First-principles data

Ta2NiAl3 [P63/mmc] / r2SCAN / lattice parameter a 5.087 Å / lattice parameter c 7.807 Å / calculated density 9.520 g/cm³ / mean nearest-neighbor separation 2.578 Å
Sc2ZrZn [P4/mmm] / r2SCAN / lattice parameter a 3.239 Å / lattice parameter c 8.082 Å / calculated density 4.828 g/cm³ / mean nearest-neighbor separation 2.981 Å
SrMoF6 [C2/m] / PBEsol / lattice parameter a 6.809 Å / lattice constant b 6.580 Å / lattice parameter c 5.440 Å / calculated density 4.298 g/cm³ / mean nearest-neighbor separation 2.015 Å / lattice angle β of the conventional cell 109.4 °
MnCo3Se4 [P-43m] / r2SCAN (remark: doubtful) / lattice parameter a 5.619 Å / calculated density 5.127 g/cm³ / mean nearest-neighbor separation 2.436 Å / average distance d_avg from Co to the 4 nearest atoms 2.435 Å